Computed values

hydroxylated wurtzite ZnO(0001), with 5.6 bridging OH per nm², surface Zn atom (bonded to 3 O, and to N of the adsorbate; 1.2 Å below the adsorbate-free surface's top heavy atom; one of 2 alike) beside the adsorbed product of the step O-H* + Hf(NMe2)4 → O-Hf(NMe2)3* + HNMe2, coverage 0.92 per nm²; HSE06 ΔSCF on r2SCAN+rVV10 geometries (remark: its lab check passed, but had no case like this; the slab has an unscreened polarization field; the slab's own field lowers the top's lines by roughly 0.2 eV against the substrate's; the product may have lower forms); core-level Zn 2p3/2 binding-energy shift (relative to the substrate's own line) 0.11 eV